Crystal  Space group  Case  Functional  Remark  Result
gaseous WOCl4(py)⁻  -  doublet, anion of: tetrachlorooxo(pyridine)tungsten  ωB97X-D3(BJ)  -  Hirshfeld ρs per Cl atom 0.05; Hirshfeld spin population of the py ligand 0.01
A-La2O3  -  V_O-Si_La pair, charge +3, at a 4-fold site of O, 6-fold site of O and a 4-fold site of O, C1 symmetry, local vibrational mode: the highest of 4  DFT (r2SCAN)  its lab check passed, but had no case like this  harmonic vibrational frequency shift on substituting ³⁰Si for the defect's ²⁸Si -13.3 cm^-1
Al at the coincidence boundary between W (001) and TiN (001)  -  0.80 nm² of interface per solute atom, surface cell ratio 8:9, relative rotation 45°, residual TiN strain -0.2% / -0.2%  RPBE  the same calculation in r2SCAN missed its lab check; an idealized interface, with no sites tried inside the TiN  Rice-Wang ΔW_sep per solute, solute retained on the cleaved W surface (< 0 embrittling) -1.05 eV
MoN  Pnma  added In atom, Mo-site kick-out, with the displaced Mo kept in the cell  DFT (r2SCAN)  -  net Bader charge of indium 1.32 e; local magnetic moment on In 0 Bohr magnetons; Ω_rel 29.2 Å^3; nearest In–N separation 2.24 angstrom; nearest In–Mo separation 2.77 angstrom